freestanding (101)-oriented tetragonal Hf₀.₅Zr₀.₅O₂ (P42/nmc) thin film with a thickness of 6 cation layers, indexed on a 3.6 × 3.6 × 5.2 Å cell, Hf and Zr in alternate planes, bare, doped with 2 Gd for Hf and 1 O vacancy per 45 Å² cell, dopants in the second cation layer by LDA on r²SCAN+rVV10 geometries (remark: not checked against measurements) -> solution energy (taking up bixbyite Gd2O3 and giving off monoclinic HfO2) -0.791 eV per Gd, change on doping in the vacuum-level step (face near the dopants minus far face) -1.07 eV
zircon-type hafnium silicate, interstitial hydrogen atom, charge 0, spin 1/2, about C2 symmetry, nucleus: O with 1 Si at 1.64 Å and 2 Hf at 2.14 to 2.21 Å, 2.04 Å from the atom with the most spin, mean of 2 alike by HSE (remark: this charge is never the stable one) -> principal ¹⁷O hyperfine value (smallest in size) -30.8 MHz, principal ¹⁷O hyperfine value (middle in size) -31.0 MHz, principal ¹⁷O hyperfine value (largest in size) -63.4 MHz, core-polarization part of the isotropic ¹⁷O hyperfine coupling 8.13 MHz